Task: estimate the one-shot HSE06 on r2SCAN+rVV10 orbitals and geometries result for a freestanding HfO$_{2}$ membrane with (001) faces and 4 cation layers, derived from the monoclinic P21/c polymorph (per face and per 26 Å² cell: 2 O exchanged, each for 2 F) (remark: not checked against measurements; the k-mesh can miss a band edge).
Answer: E$_{vac}$ − E$_{VBM}$ averaged over both surfaces 10.45 eV, electron affinity χ (two-surface average) 4.37 eV and calculated band gap (counting any surface states) 6.07 eV

Q: What does r2SCAN+rVV10//rev-vdW-DF2 give for CHC(CH)N(ads) → CHCCH(ads) + N(ads) on the Mo(111) surface (remark: not checked against measurements)?
A: The ΔE of reaction with adsorbates at infinite separation is -0.60 eV.

Task: estimate the RPBE//rev-vdW-DF2 result for the reaction (Cp)* → CHCHCHCHCH* on Al/Rh-terminated RhAl(110).
Answer: reaction barrier measured from the adsorbed reactant 1.75 eV

Task: estimate the harmonic transition-state theory on r2SCAN+rVV10//rev-vdW-DF2 result for CHNH(ads) → CH(ads) + NH(ads) on Al$_{3}$Ta(110) with Al termination (remark: the same calculation in rev-vdW-DF2 missed its lab check on barriers).
Answer: log10(k$_{f}$/s⁻¹) at 200 °C 4.7, log10(k$_{f}$/s⁻¹) at 300 °C 6.1, log10(k$_{f}$/s⁻¹) at 400 °C 7.1 and log10 of the reverse rate constant in s⁻¹ at 300 °C, per site at unit coverages -2.8

Task: estimate the HSE06 on r2SCAN geometries result for an H atom (neighbours Ga at 1.63 Å (which has 4 O), In at 2.15 Å (5 O); nearest O at 2.49 and 2.53 Å) at an O vacancy holding two H (charge 0; as two H on metals; the missing O was bonded to 2 In, 1 Ga and 1 Zn; nearest metals Ga at 1.7 Å, Zn at 2.1 Å, In at 2.5 Å, In at 2.8 Å and Ga at 2.9 Å) in underdense amorphous InGaZnO$_{4}$ of density 5.53 g/cm³ (remark: such values missed their lab check, which had only other elements; a learned potential made the glass).
Answer: quadrupolar coupling C_Q(²H) 0.076 MHz and quadrupole asymmetry parameter η 0.09

Task: estimate the scalar-relativistic CCSD(T) result for the isolated neutral Sr–Zr diatomic system (lowest electronic state found, head-on collision, vs. center-of-mass energy) (remark: not checked against measurements; less sure, as one determinant describes the pair poorly).
Answer: classical turning point at 1 eV 2.473 angstrom

Q: What does PBEsol (partly with r2SCAN force constants) + T-matrix and Boltzmann transport give for Mo on Zn's site in wurtzite ZnO (P63mc) (charge +4, no free-carrier scattering, 1e20 defects/cm³) (remark: the same calculation in r2SCAN missed its lab check on dopants that give free carriers; the change in the bonds probably reaches beyond the atoms calculated; rough, as a distortion around the defect is nearly unstable)?
A: The mode-averaged phonon scattering rate at 1.5 THz due solely to defect-induced mass disorder is 0.29 ns⁻¹, the mode-averaged phonon scattering rate at 2 THz due solely to defect-induced mass disorder is 1.4 ns⁻¹, the mode-averaged phonon scattering rate at 3 THz due solely to defect-induced mass disorder is 11 ns⁻¹ and the mode-averaged phonon scattering rate at 4 THz due solely to defect-induced mass disorder is 8.2 ns⁻¹.

Q: What does r2SCAN+SOC + Boltzmann transport with a constant mean free path give for CdI2-type hafnium ditelluride (structure optimized with r2SCAN) (remark: not checked against measurements; without dispersion, so weakly bound layers or chains may lie too far apart; it has a gap, or nearly one, in some functional, so may be no metal; the lattice has imaginary phonons at 295 K in one or more functionals)?
A: The Δρ$_{⊥}$/ρ$_{0}$ (orbital, averaged over three axes, Bλ = 100 T·nm) is 2.4 %, the Δρ$_{⊥}$/ρ$_{0}$ (orbital, averaged over three axes, Bλ = 1000 T·nm) is 110 %, the longitudinal orbital magnetoresistance Δρ/ρ at Bℓ = 100 T nm, averaged over three axes is 0.75 % and the longitudinal orbital magnetoresistance Δρ/ρ at Bℓ = 1000 T nm, averaged over three axes is 16 %.

Q: What does r2SCAN+rVV10 give for wurtzite AlN with Mg on 16.7% of the cation sites and Ta on 8.33% of the cation sites ((0001) film at +2% biaxial strain, one quasi-random Al36Mg8Ta4N48 cell, uniform polarization reversal through the layered hexagonal structure) (remark: not checked against measurements)?
A: The polarization reversal barrier is 181.0 meV per formula unit, the ΔE between final and initial polarization states, E$_{final}$ − E$_{initial}$, with dopants kept on their original sites is 6.4 meV per formula unit and the spontaneous polarisation along c, taken as half the switched charge is 116.6 μC/cm2.

Q: What does a collision-limit estimate on ωB97M(2)//PBE0-D3(BJ) give for the gas-phase reaction WO2F2 → WO2F + F (remark: not checked against measurements)?
A: The common logarithm of an upper bound on the high-pressure-limit rate constant in s⁻¹ at 200 °C is -46.0, the common logarithm of an upper bound on the high-pressure-limit rate constant in s⁻¹ at 300 °C is -34.8 and the common logarithm of an upper bound on the high-pressure-limit rate constant in s⁻¹ at 400 °C is -27.0.

Q: What does TASK on r2SCAN geometries give for 3C-SiC:Sb (F-43m, [Sb] = 1.5×10²¹ cm⁻³, 3.12% of Si sites) (neutral dopants in a periodic supercell, undoped r2SCAN lattice parameters, without SOC) (remark: not checked against measurements)?
A: The calculated E$_{C}$ − E$_{V}$ of the undoped host is 1.990 eV.

Task: estimate the PBE0-D3(BJ)//ωB97X-D3(BJ) result for the gas-phase dissociative electron attachment e⁻ + MnO → Mn + O⁻ (remark: not checked against measurements).
Answer: thermochemical onset at 0 K 2.60 eV

Task: estimate the transition-state theory on HSE06-D3(BJ)//r2SCAN+rVV10 result for the reaction O-H* + MoCl5 → O-MoCl4* + HCl (with that O pulled off the surface) on amorphous MoO3 with 4.1 OH per nm² (a model of molybdenum's native oxide) (1.46 nm² cell, gas at 10 Pa) (remark: r2SCAN+rVV10 missed its lab check on sticking probabilities; an upper limit; from a constrained structure, not a true saddle; one patch of a glass that a learned potential made; other bonds change too; with estimated vibrations).
Answer: log10 of the site-normalised net rate (s⁻¹) at 150 °C, parallel reactions not considered -0.1, log10 of the site-normalised net rate (s⁻¹) at 250 °C, parallel reactions not considered -0.2, log10 of the site-normalised net rate (s⁻¹) at 350 °C, parallel reactions not considered -0.3 and log10 of the site-normalised net rate (s⁻¹) at 450 °C, parallel reactions not considered -0.3

Q: What does RPBE//rev-vdW-DF2 give for SiClF$_{3}$ on Si/Ti-terminated Ti$_{5}$Si$_{3}$(0001) (remark: the same calculation in rev-vdW-DF2 missed its lab check on binding energies; its magnetic state may differ from rev-vdW-DF2's; the program warned about an electronic state; some starts fell apart, so it may be short-lived)?
A: The Gibbs free energy change on adsorption (harmonic) at 200 °C and 10 Pa is 0.50 eV, the Gibbs free energy change on adsorption (harmonic) at 300 °C and 10 Pa is 0.76 eV and the Gibbs free energy change on adsorption (harmonic) at 400 °C and 10 Pa is 1.02 eV.

Task: estimate the PBEsol result for Σ3 (55-1)/(117)[1-10] asymmetric tilt grain boundary in fcc Ir (remark: the same calculation in r2SCAN missed its lab check).
Answer: grain boundary formation energy 1.346 J m-2

Q: What does r2SCAN-D4//ωB97X-D3(BJ) give for dissociative electron capture by gaseous RuF2(CO)4 to give RuF(CO)4 + F⁻ (remark: not checked against measurements)?
A: The thermochemical onset at 0 K is 0.66 eV.

Q: What does r2SCAN+rVV10 give for a neutral Pb atom on Si's site in (001)-oriented silicon with a chemisorbed hydrogen adlayer (2×1 reconstruction) (periodic cell with a 2.36 nm² cross section) (remark: this method missed its lab check)?
A: The segregation energy from the ninth atomic layer to the sixth atomic layer (negative if favourable) is -0.02 eV.

Q: What does LDA give for wurtzite GaN with 18.8% Be on the cation sublattice compensated by V_N on 6.25% of N sites (zero stress, one Ga$_{39}$Be$_{9}$N$_{45}$ special quasirandom structure (SQS), single-domain) (remark: the same calculation in r2SCAN+rVV10 missed its lab check)?
A: The piezoelectric charge constant d33 is 3.2 pm/V, the piezoelectric charge constant d31 is -1.8 pm/V, the piezoelectric charge constant d15 is -3.4 pm/V and the d33,f (clamped film, along c) is 2.21 pm/V.

Q: What does optB88-vdW//rev-vdW-DF2 give for the reaction Ni(PF3)2* → Ni(PF3)* + PF3* on Al/Ni-terminated NiAl(110) (remark: the same calculation in rev-vdW-DF2 missed its lab check)?
A: The reaction barrier measured from the adsorbed reactant is 0.54 eV.

Q: What does HSE06-D3//r2SCAN+rVV10 give for CF$_{3}$ on an unpassivated Si(100) wafer surface, p(2×2) with buckled dimers (coverage 0.85 per nm², reacted: split into CF2 (on Si) and F (on Si), 1 C-F bond opened) (remark: the same calculation in r2SCAN+rVV10 missed its lab check; other products may be lower)?
A: The adsorption energy of the reacted state relative to the gas-phase molecule (negative if exothermic) is -3.87 eV.

Q: What does G₀W₀@r2SCAN + r2SCAN relaxation energies give for a C dopant on an O site in cubic yttrium oxide (remark: the host's gap may be too narrow; not converged with the cell's size; not checked against measurements)?
A: The (2-/-) double acceptor level above the valence band is 4.50 eV.

Q: What does B2GP-PLYP-D3(BJ)//ωB97X-D3(BJ) give for the gas-phase dissociative ionization e⁻ + Ge(CH2Ph)Cl3 → GeCl3 + CH2Ph⁺ + 2 e⁻ (remark: not checked against measurements)?
A: The thermochemical onset at 0 K is 10.05 eV.

Task: estimate the HSE06 result for a C dopant on a N site in c-boron nitride (charge 0, spin 1/2, about C3v symmetry, nucleus: B with 3 N at 1.53 to 1.54 Å and 1 C at 1.74 Å, 1.74 Å from the atom with the most spin).
Answer: e²qQ/h for ¹¹B 1.26 MHz, η 0.00, spin density integrated over the atom's Voronoi cell 0.162 electrons, l = 0 projected spin population in the atom's PAW sphere 0.011 electrons and atomic p spin population ρ$_{p}$ (PAW sphere) 0.114 electrons

Task: estimate the PBEsol result for polar orthorhombic (Pca21) ZrO$_{2}$ with Gd on 12.5% of the cation sites and compensating vacancies on 3.12% of the O sites ((001) thin film under 0% biaxial strain, one quasirandom Zr$_{28}$Gd$_{4}$O$_{62}$ supercell) (remark: not checked against measurements; a more distorted form of the stress-free polar phase is lower).
Answer: tr(ε^S)/3 (static, relative) 27.6, clamped out-of-plane dielectric constant of the film (static) 33.0, ε$_{∞}$ (mean) 5.31, κ along the long axis a (static, fixed strain) 22.0, static relative permittivity ε$_{r}$ along the b axis at constant strain 27.9 and κ along the polar axis c (static, fixed strain) 33.0

Q: What does rev-vdW-DF2//r2SCAN+rVV10 give for the reaction Si-H* + Hf(NMe2)4 → Si-Hf(NMe2)3* + HNMe2 (Hf(NMe2)4 = tetrakis(dimethylamido)hafnium) on (0001)-oriented 4H-SiC whose topmost Si atoms each carry one chemisorbed H (lateral cell area: 0.98 nm²) (remark: not checked against measurements; on the hexagonally stacked one of this polytype's two terraces)?
A: The reaction energy to the fully separated products, referenced to the separated reactants is 0.35 eV.

Task: estimate the RPBE//r2SCAN+rVV10 result for the ligand transfer F* + SiBr4 → Br* + SiFBr3, which hands Br to the added Al atom (originally bonded to 5 F) on α-AlF$_{3}$(01-12) with one extra AlF$_{3}$ formula unit (lateral cell area of 1.92 nm²) (remark: not checked against measurements).
Answer: binding energy of the reactant on the surface before reaction (negative if bound) 0.33 eV, reaction energy to the adsorbed products, referenced to the separated reactants, excluding desorption 0.50 eV and energy change of reaction at infinite separation of reactants and products, using the lowest-energy form of the surface found -0.12 eV

Q: What does ωB97X-D3(BJ) give for gaseous [(InBr3)2]⁺ (doublet, rearranged, cation of: indium tribromide dimer)?
A: The Hirshfeld q$_{min}$(In) is 0.48 e, the most positive In net atomic charge by Hirshfeld partitioning is 0.54 e, the Hirshfeld q$_{min}$(Br) is -0.07 e, the most positive Br net atomic charge by Hirshfeld partitioning is 0.05 e, the least positive Hirshfeld spin population of any indium atom is 0.00 and the maximum Hirshfeld N$_{α}$ − N$_{β}$ on one In atom is 0.01.

Task: estimate the r2SCAN ΔSCF on r2SCAN+rVV10 geometries result for a C atom (in C2H6Al; bonded to 3 H and Al; one of 2 alike) of reacted AlMe3 (split into C2H6Al (on Ge) and CH3 (on Si)) on Si0.5Ge0.5(100)-(2×1), with one H on each dimer atom (coverage 0.82 per nm²) (remark: its lab check passed, but had no case like this; one random arrangement of the alloy; other products may be lower).
Answer: E$_{B}$(C 1s) (adsorbate-free surface E$_{vac}$ = 0, calibrated to one experimental line) 288.11 eV

Task: estimate the LAK + Boltzmann transport with a constant mean free path result for molybdenum borosilicide (Mo$_{5}$SiB$_{2}$) (I4/mcm) (structure optimized with r2SCAN) (remark: the same calculation in r2SCAN missed its lab check).
Answer: apparent carrier concentration from the magnitude of the mean Hall coefficient at 295 K 18.3 ×10²² cm⁻³ and μ$_{H}$(295 K) per nm of mean free path 0.334 cm2/V·s

Task: estimate the rev-vdW-DF2//r2SCAN+rVV10 result for EtOH adsorbed on hydroxylated α-Al2O3(0001), with 15.3 bridging OH per nm² (coverage 0.73 per nm², intact) (remark: not checked against measurements).
Answer: adsorption energy (negative if bound) -0.73 eV

Q: What does r2SCAN+rVV10 give for a C atom (in C3H6O; bonded to O and 2 C, and to O of the surface) of reacted acetone (inserted into a surface Si-O bond) on amorphous SiO2 with 4.1 OH per nm² (coverage 0.69 per nm²) (remark: one small patch, and a learned potential made the glass; the surface is metastable, as it has a lower form; other products may be lower)?
A: The interatomic distance between bonded C and O atoms is 1.44 angstrom, the d$_{min}$(C–C) is 1.51 angstrom, the largest bond length d(C–C) is 1.52 angstrom, the d(C–O_surf) is 1.42 angstrom and the vertical position with respect to the top non-H surface atom prior to adsorption is -0.9 angstrom.

Task: estimate the r2SCAN result for Cl substituting for Ir at the Σ5 (310)[001] symmetric tilt grain boundary in CsCl-type IrAl (substituting for Ir 1.2 Å from the boundary plane, one solute atom per 0.85 nm²) (remark: not checked against measurements; the solute relaxes over 1 Å off that site).
Answer: solute segregation energy, referenced to a substitutional site in bulk IrAl (negative values favour segregation) -2.20 eV